DFT results

Calculations on a Ga atom (neighbours O at 1.85 and 1.92 Å; H at 1.69 Å; nearest metal Zn at 3.21 Å; 1.69 Å from the defect) with the most spin in its sphere at an O vacancy holding one H (charge 0; as H on metal; the missing O was bonded to 2 Ga and 1 Zn; nearest metals Zn at 1.7 Å, Ga at 2.1 Å, Ga at 2.5 Å, Ga at 3.0 Å and Ga at 3.2 Å) in a-Ga-Zn-O (cation ratio Ga:Zn = 2:1) with LAK on r2SCAN geometries (remark: not checked against measurements; a learned potential made the glass; it may ionize in a larger cell; the isotropic part lacks core polarization; this form is never the stable one in HSE06) yield a ⁶⁹Ga Fermi-contact hyperfine constant of 3086 MHz, a smallest-magnitude principal component of the ⁶⁹Ga HFC tensor of 3013 MHz, a gallium-69 principal hyperfine parameter A of intermediate magnitude of 3017 MHz and a largest-magnitude ⁶⁹Ga A-tensor principal component of 3227 MHz.